Calculated properties

harmonic transition-state theory on r²SCAN+rVV10//rev-vdW-DF2 run on cyclo[C(CH2)CHCHCHCHCH]* → cyclo[C(CH)CHCHCHCHCH]* + H* on Mo(110) (remark: the same calculation in rev-vdW-DF2 missed its lab check on barriers) finished: log₁₀ of the forward rate constant k_f (s⁻¹) at 200 °C = 5.4, log₁₀ of the forward rate constant k_f (s⁻¹) at 300 °C = 6.7, log₁₀ of the forward rate constant k_f (s⁻¹) at 400 °C = 7.7, log10 of the site-normalized backward rate constant in s⁻¹ at unit coverages, 300 °C = 4.6
harmonic transition-state theory on rev-vdW-DF2 run on dissociation of adsorbed CH2CHCCH2O into adsorbed CHCHCCH2O and H on Ru(10-15) (remark: this method missed its lab check on barriers) finished: log₁₀ of the forward rate constant k_f (s⁻¹) at 200 °C = 11.7, log₁₀ of the forward rate constant k_f (s⁻¹) at 300 °C = 11.9, log₁₀ of the forward rate constant k_f (s⁻¹) at 400 °C = 12.1, log10 of the site-normalized backward rate constant in s⁻¹ at unit coverages, 300 °C = 7.5